According to one-shot HSE06 on r2SCAN+rVV10 orbitals and geometries, a free-standing (100) film of 8 cation layers cut from tetragonal (P42/nmc) ZrO2 (indexed on a 3.6 × 3.6 × 5.2 Å cell, with 1 × (O replaced by 2 F) on each face per 37 Å² cell) (remark: this method missed its lab check; it may have no barrier to the lower form; only metastable; the k-mesh can miss a band edge) has an IE from the bulk valence band edge (two-face mean) of 9.00 eV.

At the r2SCAN+rVV10 level, a vacuum-separated HfO2 (110) slab containing 2 cation planes and constructed from the tetragonal structure (space group P42/nmc) (Miller indices referred to a 3.6 × 3.6 × 5.2 Å cell, clean surface, symmetry-constrained) (remark: not checked against measurements; keeps its phase only while its symmetry is held; the k-mesh can miss a band edge) shows a mean ionization potential (IP) of the top and bottom surfaces of 6.15 eV, a depth of the conduction band minimum below the vacuum level, averaged over both faces of 3.88 eV and a calculated energy gap (counting any surface states) of 2.28 eV.

According to HSE06 on r2SCAN+rVV10 geometries, a free-standing (001) slab of polar orthorhombic (Pca21) Hf0.5Zr0.5O2 with 6 cation layers (polar c axis, alternating Hf and Zr planes, 2 HCl adsorbed on each surface per 26 Å² cell, surfaces labeled by the as-cut polarization) (remark: not checked against measurements; the film left that phase as it relaxed, and what it became depends on the search; sensitive to the arrangement of H; the k-mesh can miss a band edge) has a surface ionization energy at the positive end of the polarization of 8.59 eV, an IP on the negative side of the polarization of 8.59 eV, an electron affinity (EA) on the face with positive polarisation charge of 3.72 eV, an electron affinity E_vac − E_C on the side with negative bound polarization charge of 3.72 eV and a calculated energy gap (counting any surface states) of 4.87 eV.

At the one-shot HSE06 on r2SCAN+rVV10 orbitals and geometries level, a free-standing (111) film of 5 cation layers cut from cubic (fluorite, Fm-3m) CeO2 (with 7 H2O taken up on each face per 51 Å² cell) (remark: this method missed its lab check; some molecules are loosely bound and turn easily; sensitive to the arrangement of H; the k-mesh can miss a band edge) shows an IE from the bulk valence band edge (two-face mean) of 6.54 eV.